DFT results

We ran WC on trigonal PNO (space group No. 145) (remark: doubtful: it includes the strain energy of another functional's geometry) and found that its energy difference ΔE with respect to the I212121 phase is 30.69 meV/atom.